## HfZrO4 (P21), Au on Hf's site, an ordered alloy
r2SCAN results
remark: the spin is unsure
local moment on the Au atom (charge -2, in its PAW sphere): 0.53 μB